MgHBr [R-3m]; r2SCAN+rVV10; density: 3.26 g/cm³; energy above competing phases: 89 meV/atom; cohesive energy: 2.78 eV/atom
monoclinic dysprosia; r2SCAN+rVV10; density: 9.15 g/cm³; energy above competing phases: 13 meV/atom; vs observed: Dy2O3 (Ia-3): density = 8.16 g/cm³
Na2ZnSiSe4 [I-42m]; DFT (r2SCAN); density: 4.17 g/cm³; energy above competing phases: 38 meV/atom; cohesive energy: 3.24 eV/atom
Rb3AgAu3 [Imm2]; r2SCAN+rVV10; density: 6.88 g/cm³; energy above competing phases: 67 meV/atom; cohesive energy: 2.58 eV/atom; states at Fermi level: 0.17 per eV per atom
ordered Ga0.5Al0.5Sb [P-4m2]; DFT (r2SCAN); density: 4.84 g/cm³; energy above competing phases: 3 meV/atom; cohesive energy: 3.13 eV/atom
half-Heusler MnCoSb; DFT (r2SCAN); density: 7.84 g/cm³; energy above competing phases: 48 meV/atom; cohesive energy: 3.64 eV/atom; states at Fermi level: 0.68 per eV per atom
VMnCo2Sb2 [P-4m2]; DFT (r2SCAN); density: 7.91 g/cm³; energy above competing phases: -3 meV/atom; cohesive energy: 3.96 eV/atom; states at Fermi level: 0.30 per eV per atom
MgBeSn2P4 [I-4]; DFT (r2SCAN); density: 3.67 g/cm³; energy above competing phases: 30 meV/atom; cohesive energy: 3.52 eV/atom
BeGaNS [R3m]; DFT (r2SCAN); density: 4.10 g/cm³; energy above competing phases: 34 meV/atom; cohesive energy: 4.52 eV/atom
Zr5Ti3Tc [R3]; DFT (r2SCAN); density: 6.39 g/cm³; energy above competing phases: 75 meV/atom; cohesive energy: 5.49 eV/atom; states at Fermi level: 1.18 per eV per atom
BaSr2Pt3H12 [C2/c]; r2SCAN+rVV10; density: 6.66 g/cm³; energy above competing phases: 5 meV/atom; cohesive energy: 3.54 eV/atom
AlTiSbO6 [P4_2nm]; DFT (r2SCAN); density: 5.25 g/cm³; energy above competing phases: 11 meV/atom; cohesive energy: 5.74 eV/atom
LuHf3NiRh3Bi4 [R3m]; r2SCAN+rVV10; density: 12.41 g/cm³; energy above competing phases: 15 meV/atom; cohesive energy: 5.48 eV/atom
silver tetraiodozincate [I-4]; DFT (r2SCAN); density: 5.21 g/cm³; energy above competing phases: -1 meV/atom; cohesive energy: 2.23 eV/atom
Hf2GaSb [P21]; r2SCAN+rVV10; density: 11.10 g/cm³; energy above competing phases: 187 meV/atom; cohesive energy: 5.27 eV/atom; states at Fermi level: 0.70 per eV per atom
scheelite-type PbWO4 [I41/a]; DFT (r2SCAN); density: 8.36 g/cm³; energy above competing phases: -66 meV/atom; cohesive energy: 5.78 eV/atom; vs observed: density = 8.46 g/cm³ (given as specific gravity)
AgScTe2 [R-3m]; r2SCAN+rVV10; density: 6.41 g/cm³; energy above competing phases: 62 meV/atom; cohesive energy: 3.97 eV/atom
Mg2CoGaGe2 [Pccm], no spin; DFT (r2SCAN); density: 5.35 g/cm³; states at Fermi level: 0.469 per eV per atom
Sc3AlO [Pm-3m]; DFT-PBEsol; density: 3.62 g/cm³; energy above competing phases: -65 meV/atom; states at Fermi level: 0.63 per eV per atom
Sc4CO3 [R-3m]; DFT (r2SCAN); density: 4.33 g/cm³; energy above competing phases: 84 meV/atom; cohesive energy: 6.67 eV/atom; states at Fermi level: 0.24 per eV per atom
Cu4Au5Al [P4/m]; DFT (r2SCAN); density: 14.24 g/cm³; energy above competing phases: 5 meV/atom; cohesive energy: 3.76 eV/atom; states at Fermi level: 0.29 per eV per atom
InAlO3 [R3c]; DFT (r2SCAN); density: 6.20 g/cm³; energy above competing phases: 60 meV/atom; cohesive energy: 5.42 eV/atom
NiCo3O7 [P-1]; DFT (r2SCAN); density: 6.06 g/cm³; energy above competing phases: 27 meV/atom; cohesive energy: 4.65 eV/atom; states at Fermi level: 0.28 per eV per atom
CaZr2N3 [C2/m]; DFT (r2SCAN); density: 5.77 g/cm³; energy above competing phases: 12 meV/atom; cohesive energy: 6.46 eV/atom; states at Fermi level: 0.20 per eV per atom
Cu3AlSi2B12 [P4_2/mmc]; r2SCANh; density: 3.94 g/cm³; energy above competing phases: 410 meV/atom
Ag3CuO4 [C2/c]; r2SCAN+U; density: 7.49 g/cm³; energy above competing phases: 29 meV/atom; states at Fermi level: 0.06 per eV per atom
BaPbV2O7 [P21]; r2SCAN+rVV10; density: 5.49 g/cm³; energy above competing phases: 8 meV/atom; cohesive energy: 5.85 eV/atom
Be11CrO12 [P4_2/mmc]; r2SCAN+U; density: 3.30 g/cm³; energy above competing phases: 28 meV/atom
Rb3B3C12N3H2 [P321]; DFT (r2SCAN); density: 2.57 g/cm³; energy above competing phases: 19 meV/atom; cohesive energy: 6.12 eV/atom; states at Fermi level: 0.12 per eV per atom
La2Ga3AlN6 [P1]; DFT-PBEsol; density: 6.06 g/cm³
PbHgTi2O6 [P4_2/nmc]; r2SCAN+rVV10; density: 8.53 g/cm³; energy above competing phases: 45 meV/atom; cohesive energy: 5.44 eV/atom
SnO [P31c]; r2SCAN+rVV10; density: 6.34 g/cm³; energy above competing phases: 129 meV/atom; cohesive energy: 4.49 eV/atom; vs observed: SnO (P4/nmm): density = 6.53 g/cm³ (specific gravity), cohesive energy = 837.1 kJ/mol, or 4.338 eV per atom (standard enthalpy of atomisation at 298 K)